First-principles data

Compound	Symmetry	Case	Functional	Remark	Result
stannite-type CuMn2InSe4	I-42m	-	r2SCANh	-	net spin moment 0.00 μB/atom
tetragonal FeIr2Al3	P4/mmm	-	MS0	-	ΔHf -0.85 eV atom⁻¹
Ta2Nb3Ag	Cmmm	-	HSE06	-	B0 171 GPa
monoclinic AuI3	P21/c	-	rev-vdW-DF2	-	volume per atom 37.8 Å³/atom
CoNi3Sn2	P-3m1	-2.4% biaxial strain in the (0001) plane	HSE06	-	calculated electronic band gap 0.00 eV
GaSbO4	P2/c	-	GGA-PBEsol	-	volume per atom 10.7 Å³/atom
orthorhombic KTlCdSnTe4	I222	-	r²SCAN	-	ΔHf -0.60 eV atom⁻¹
In3Al2P5	R3m	-3% biaxial strain in the (11-20) plane, other dimensions held	GGA-PBEsol	-	orientationally averaged effective hole mass (harmonic average) 0.265 m_e; strain energy per atom 24.45 meV per atom; average in-plane normal stress (+ tensile, − compressive) -5.927 GPa
monoclinic RuRhFe2P4	Pm	-	LDA	-	DOS near EF (about ±0.2 eV) 0.511 states/eV per atom; maximum local spin moment 0.005 μ_B
tetragonal CrAu4	I4/m	-	PBEsol+DMFT	-	long-time d-shell moment in the paramagnet (maximum over sites) 4.328 μ_B; largest instantaneous d-shell magnetic moment 4.413 μ_B
triclinic Sr2Se3	P-1	-	r2SCAN+D3(BJ)	-	me* 0.32 m_e
tetragonal ZrPdCuIn	P42/mmc	-	PET-OMAD-S (machine-learned potential)	-	total-energy difference E − E(ordered F-43m) 13.50 meV per atom
trigonal BaMgAg2V2O8	P-3	+1.6% uniaxial strain along [0001]	HSE06	-	cell parameter a 5.499 angstrom; c lattice constant 7.379 angstrom; density 5.219 g cm⁻³; average nearest-neighbor distance 1.905 angstrom; shortest Ag–neighbor distance in the first coordination shell 2.339 angstrom; maximum distance from Ag to its first-shell neighbors 2.469 angstrom
orthorhombic La2NiCu	Amm2	-	r²SCAN	-	volume per atom 24.1 Å³/atom
rhombohedral CsCrSe2	R-3m	-	LDA	-	calculated electronic band gap 0.69 eV
rhombohedral CaHgAl4Ge2	R-3m	-	BEEF-vdW	-	DOS near EF (about ±0.2 eV) 0.211 states/eV per atom
La6PAs5	C2/m	-	PET-MAD-S 1.6 (machine-learned potential)	-	B0 61 GPa
Ga2B4N3P3	P3m1	-	PET-MAD-S 1.6 (machine-learned potential)	-	softest optical mode frequency at q = 0 (negative if unstable) 37.25 1/cm
Ga4SiC4	P63mc	+1.5% biaxial strain in the (0001) plane	PBE0	-	calculated Eg^dir 3.460 eV
trigonal In7GaSe5S3	P3m1	-	r2SCAN+D3(BJ)	-	volume per atom 27.8 Å³/atom
tetragonal Ti4MnCu3	P4/mmm	-	r2SCAN+rVV10	-	DOS near EF (about ±0.2 eV) 0.703 states/eV per atom; electron spin polarization in an energy window around EF 3.31 %; maximum local spin moment 0.815 μ_B
ScSbSe3	P21/m	+1.6% biaxial strain in the (001) plane, other dimensions held	DD-r2SCANH	-	calculated electronic band gap 1.35 eV
rhombohedral Y3AlO6	R3	-	GGA-PBEsol	-	volume per atom 12.5 Å³/atom
Ru7Ge3Si	P-6m2	-	HSE06	doubtful	ΔHf -0.15 eV atom⁻¹